Computed values

Crystal	Space group	Case	Functional	Ionization energy [eV]
AgCu2VTe4	P-42m	(001) surface	DFT-r2SCAN	4.31
BaVO3Cl	Pnma	(001) surface	DFT-r2SCAN	7.10